hydrolytic cleavage of the silicon–nitrogen bond of the SiCN model compound Si(OH)₃-N(CH₃)SiH₃ by H2O in an aqueous medium, pure water, 3 explicit water molecules added, via the associative pathway / ωB97M-V/C-PCM//B3LYP-D4 (remark: this method missed its lab check; the change with temperature is unreliable; ωB97M-V's Si-N barriers are far below those from measured etch rates) / log10 of the Eyring rate per bond in s⁻¹ (80 °C, in pure water): -1.8 / log10 of the Eyring rate per bond in s⁻¹ (160 °C, in pure water): -0.6
aqueous-phase Si–F scission of Si(OH)₃-F by the OH⁻ ion, cluster-continuum, 1 added explicit waters, etchant at 1 M, addition–elimination via an adduct / PBE0-D3(BJ)/SMD//B3LYP-D4 (remark: this method missed its lab check; the change with temperature is unreliable; with so few waters the barrier may be far off) / log10 of the Eyring rate per bond in s⁻¹ (80 °C, 1 mol/L of etchant): 5.5
Ti–O bond cleavage by F⁻ in the titanium silicate cluster model TiF₃-OSi(OH)₃ in aqueous solution, 3 added explicit waters, c(etchant) = 1 mol/L, via initial addition of the new group to the metal / LC-ωPBE-D3(BJ)/SMD//B3LYP-D4 (remark: this method missed its lab check; the change with temperature is unreliable; the metal has fewer neighbors than in many solids, so may react far more easily than its film; the metal may hold too few waters; ωB97M-V's barriers on metals are below measured ones; forms with a further bridge, which can be much lower, were left out) / log10 of the Eyring rate per bond in s⁻¹ (80 °C, 1 mol/L of etchant): 7.0
aqueous cleavage of the Ga-O bond of Ga(OH)2(H2O)-OZn(OH)(H2O)2 (a cluster model of an oxide of In, Ga, Zn or Sn, such as IGZO or ITO) by acid hydrolysis with H3O⁺, hydrolytic pathway, 1 M etchant, 3 added explicit waters / LC-ωPBE-D3(BJ)/SMD//B3LYP-D4 (remark: this method missed its lab check; the change with temperature is unreliable; the metal has fewer neighbors than in many solids, so may react far more easily than its film; the metal may hold too few waters; ωB97M-V's barriers on metals are below measured ones; forms with a further bridge, which can be much lower, were left out) / log10 of the Eyring rate per bond in s⁻¹ (80 °C, 1 mol/L of etchant): 2.2 / log10 of the Eyring rate per bond in s⁻¹ (160 °C, 1 mol/L of etchant): 4.1
Ge–Si bond oxidation in GeHF₂-SiH₃ (SiGe cluster model) by aqueous H₂O₂, explicit solvation by 3 extra waters, 1 molar etchant, oxidation in more than one elementary step / ωB97M-V/C-PCM//B3LYP-D4 (remark: this method missed its lab check; ωB97M-V's barriers for Ge and SiGe are far above those from measured etch rates) / log10 of the Eyring rate per bond in s⁻¹ (25 °C, 1 mol/L of etchant): -0.8
aqueous Ge-Ge bond oxidation with H₂O₂ as the oxidant in the GeH(GeH₃)(SiH₃)-GeH₃ cluster used to model SiGe, microsolvated by 3 additional waters, 1 mol/L etchant, concerted oxidation / ωB97M-V/SMD//B3LYP-D4 (remark: this method missed its lab check; ωB97M-V's barriers for Ge and SiGe are far above those from measured etch rates) / log10 of the Eyring rate per bond in s⁻¹ (25 °C, 1 mol/L of etchant): -17.5 / log10 of the second-order Eyring rate constant per bond in L mol⁻¹ s⁻¹ (25 °C, dilute limit): -17.5
reaction of aqueous HF₂⁻ and NH₄⁺ with Si(SiH₃)F₂-H that breaks its Si-H bond (a cluster representing silicon), reactants plus 3 explicit H2O, preformed etchant complex conc. 1 M, associative mechanism / ωB97M-V/C-PCM//B3LYP-D4 (remark: this method missed its lab check; the change with temperature is unreliable) / log10 of the Eyring rate per bond in s⁻¹ (80 °C, 1 mol/L of preassociated etchant): 5.1
the aqueous cleavage of the Al-N bond of Al(OH)2(H2O)-NHAl(OH)2(H2O) (a cluster model of AlN) by water (helped by NH3), 3 further explicit waters, etchant at 1 mol/L, hydrolysis / LC-ωPBE-D3(BJ)/SMD//B3LYP-D4 (remark: this method missed its lab check; the change with temperature is unreliable; the metal has fewer neighbors than in many solids, so may react far more easily than its film; the metal may hold too few waters; ωB97M-V's barriers on metals are below measured ones; forms with a further bridge, which can be much lower, were left out) / log10 of the Eyring rate per bond in s⁻¹ (80 °C, 1 mol/L of etchant): 5.0
reaction of aqueous OH⁻ with SiH₂(NH₂)-H (H-rich nitride or polysilazane cluster) that breaks the Si-H bond, 3 added explicit waters, c(etchant) = 1 mol/L, along the associative path / PBE0-D3(BJ)/SMD//B3LYP-D4 (remark: this method missed its lab check; the change with temperature is unreliable) / log10 of the Eyring rate per bond in s⁻¹ (80 °C, 1 mol/L of etchant): 4.8
the aqueous cleavage of the Si-O bond of Si(OSiH3)2F-OSiH3 (a cluster model of SiO2) by H2SO4, 3 further explicit waters, etchant at 1 mol/L, its parts already together, associative path / ωB97M-V/C-PCM//B3LYP-D4 (remark: this method missed its lab check; the change with temperature is unreliable) / log10 of the Eyring rate per bond in s⁻¹ (80 °C, 1 mol/L of preassociated etchant): 0.9 / log10 of the Eyring rate per bond in s⁻¹ (160 °C, 1 mol/L of preassociated etchant): 1.1
aqueous cleavage of the Ge-Ge bond of GeH2-Ge on an edge of a ten-atom cage cut from germanium and capped with H, as on a (100) face (a cluster model of germanium) by HF2⁻, direct mechanism with no adduct intermediate, 3 additional explicit waters, etchant concentration 1 mol/L / PBE0-D3(BJ)/SMD//B3LYP-D4 (remark: this method missed its lab check; the change with temperature is unreliable; rough, as its top isn't a saddle; ωB97M-V's barriers for Ge and SiGe are far above those from measured etch rates) / log10 of the Eyring rate per bond in s⁻¹ (80 °C, 1 mol/L of etchant): -10.6
aqueous oxidation of the SiHF-Si back bond at an edge site of an H-capped Si10 cluster modelling silicon (100), by H₂O₂ with HCl, +3 explicit H2O, [preassociated etchant] = 1 M, one-step oxidation / LC-ωPBE-D3(BJ)/SMD//B3LYP-D4 (remark: this method missed its lab check; the change with temperature is unreliable) / log10 of the Eyring rate per bond in s⁻¹ (80 °C, 1 mol/L of preassociated etchant): -3.9
wet-etch reaction in which aqueous F⁻ breaks the Si-Si bond of silicon modeled as a Si(SiH₃)F₂-SiH₃ cluster, 2 added explicit waters, c(etchant) = 1 mol/L, along the associative path / r2SCAN-D4/SMD//B3LYP-D4 (remark: this method missed its lab check; the change with temperature is unreliable) / log10 of the Eyring rate per bond in s⁻¹ (80 °C, 1 mol/L of etchant): 4.1
the aqueous cleavage of the Si-H bond of Si-H on the dimer of a nine-atom cage cut from Si(100) and capped with H (a cluster model of silicon) by F⁻ with NH4⁺, 3 further explicit waters, etchant at 1 mol/L, its parts already together, associative path / r2SCAN-D4/SMD//B3LYP-D4 (remark: this method missed its lab check; the change with temperature is unreliable) / log10 of the Eyring rate per bond in s⁻¹ (80 °C, 1 mol/L of preassociated etchant): -5.0
hydrolytic cleavage of the germanium–oxygen bond of the GeO₂ model compound Ge(OH)₃-OGe(OH)₃ by H2O in an aqueous medium, pure water, 6 explicit water molecules added, via the associative pathway / ωB97M-V/C-PCM//B3LYP-D4 (remark: this method missed its lab check; the change with temperature is unreliable) / log10 of the Eyring rate per bond in s⁻¹ (80 °C, in pure water): 3.9 / log10 of the Eyring rate per bond in s⁻¹ (160 °C, in pure water): 3.3
Ti–O bond cleavage in Ti(OH)₃-OTi(OH)₃ (a cluster model of TiO₂) by HF in aqueous solution, no added explicit water, 1 mol L⁻¹ etchant, pathway initiated by coordination of the incoming group at the metal / LC-ωPBE-D3(BJ)/SMD//B3LYP-D4 (remark: this method missed its lab check; the change with temperature is unreliable; the metal has fewer neighbors than in many solids, so may react far more easily than its film; the metal may hold too few waters; ωB97M-V's barriers on metals are below measured ones; forms with a further bridge, which can be much lower, were left out) / log10 of the Eyring rate per bond in s⁻¹ (80 °C, 1 mol/L of etchant): 3.4
the aqueous cleavage of the Zr-O bond of Zr(OH)2F-OZr(OH)3 (a cluster model of ZrO2) by H2O2 (keeping its O-O bond), 3 further explicit waters, etchant at 1 mol/L, a path on which the metal first binds the new group / r2SCAN-D4/SMD//B3LYP-D4 (remark: this method missed its lab check; the change with temperature is unreliable; the metal has fewer neighbors than in many solids, so may react far more easily than its film; the metal may hold too few waters; ωB97M-V's barriers on metals are below measured ones; forms with a further bridge, which can be much lower, were left out) / log10 of the Eyring rate per bond in s⁻¹ (80 °C, 1 mol/L of etchant): 5.5
aqueous cleavage of the Ge-Si bond of Ge(OH)2-Si on an edge of a ten-atom cage cut from silicon and capped with H, as on a (100) face, with Si elsewhere (a cluster model of SiGe) by OH⁻, 3 added explicit waters, c(etchant) = 1 mol/L, along the associative path / r2SCAN-D4/SMD//B3LYP-D4 (remark: this method missed its lab check; the change with temperature is unreliable; ωB97M-V's barriers for Ge and SiGe are far above those from measured etch rates) / log10 of the Eyring rate per bond in s⁻¹ (80 °C, 1 mol/L of etchant): 3.6
the aqueous cleavage of the Ti-N bond of Ti(OOH)(OH)2-NHTi(OH)3 (a cluster model of titanium nitride in peroxide) by HF2⁻, 3 further explicit waters, etchant at 1 mol/L, a path on which the metal first binds the new group / LC-ωPBE-D3(BJ)/SMD//B3LYP-D4 (remark: this method missed its lab check; the change with temperature is unreliable; a structure keeps a stray imaginary mode; rough, as its top isn't a saddle; the metal has fewer neighbors than in many solids, so may react far more easily than its film; the metal may hold too few waters; ωB97M-V's barriers on metals are below measured ones; forms with a further bridge, which can be much lower, were left out) / log10 of the Eyring rate per bond in s⁻¹ (80 °C, 1 mol/L of etchant): 8.8
Ta–N hydrolysis step in wet etching of surface-oxidized tantalum nitride by pure water (TaO(OH)₂-NHTaO(OH)₂ cluster), hydrolytic cleavage in neat water with 3 additional explicit waters / ωB97M-V/C-PCM//B3LYP-D4 (remark: this method missed its lab check; the change with temperature is unreliable; the metal has fewer neighbors than in many solids, so may react far more easily than its film; the metal may hold too few waters; ωB97M-V's barriers on metals are below measured ones; forms with a further bridge, which can be much lower, were left out) / log10 of the Eyring rate per bond in s⁻¹ (80 °C, in pure water): 4.7 / log10 of the Eyring rate per bond in s⁻¹ (160 °C, in pure water): 6.3
NH₂O⁻-mediated Ge–Si bond scission in the SiGe model cluster Ge(SiH₃)₃-SiH₃ in water, direct mechanism with no adduct intermediate, 3 additional explicit waters, etchant concentration 1 mol/L / r2SCAN-D4/SMD//B3LYP-D4 (remark: this method missed its lab check; the change with temperature is unreliable; rough, as its top isn't a saddle; ωB97M-V's barriers for Ge and SiGe are far above those from measured etch rates) / log10 of the Eyring rate per bond in s⁻¹ (80 °C, 1 mol/L of etchant): -10.7
Al–P bond oxidation in Al(OH)₂(H₂O)-PH₂ (AlP cluster model) by aqueous Br₂, explicit solvation by 3 extra waters, 1 molar etchant, oxidation in more than one elementary step / PBE0-D3(BJ)/SMD//B3LYP-D4 (remark: this method missed its lab check; the change with temperature is unreliable; rough, as its top isn't a saddle; the metal has fewer neighbors than in many solids, so may react far more easily than its film; the metal may hold too few waters; ωB97M-V's barriers on metals are below measured ones) / log10 of the Eyring rate per bond in s⁻¹ (80 °C, 1 mol/L of etchant): 11.6
OH⁻-mediated Si–Ge bond scission in the SiGe model cluster SiH₂(GeH₃)-GeH₃ in water, 4 added explicit waters, c(etchant) = 1 mol/L, along the associative path / PBE0-D3(BJ)/SMD//B3LYP-D4 (remark: this method missed its lab check; the change with temperature is unreliable; ωB97M-V's barriers for Ge and SiGe are far above those from measured etch rates) / log10 of the Eyring rate per bond in s⁻¹ (80 °C, 1 mol/L of etchant): 3.3
the aqueous cleavage of the Si-Si bond of SiH-Si at a corner of a ten-atom cage cut from silicon and capped with H, as on a (111) face (a cluster model of silicon) by F⁻ with NH4⁺, 3 further explicit waters, etchant at 1 mol/L, its parts already together, direct path with no adduct / r2SCAN-D4/SMD//B3LYP-D4 (remark: this method missed its lab check; the change with temperature is unreliable; rough, as its top isn't a saddle; B3LYP-D4 and ωB97M-V disagree, so the saddle may be misplaced) / log10 of the Eyring rate per bond in s⁻¹ (80 °C, 1 mol/L of preassociated etchant): -6.4